Simulation summary

formula; system; functional; remark; septet electronic energy relative to the quintet [eV]
gaseous MnCp(NH2)⁻; quintet, anion of: amido(cyclopentadienyl)manganese; PBE0-D3(BJ)//ωB97X-D3(BJ); -; 0.23
gaseous MnO⁻; quintet, anion of: manganese monoxide; B2GP-PLYP-D3(BJ)//ωB97X-D3(BJ); spin-contaminated; -0.01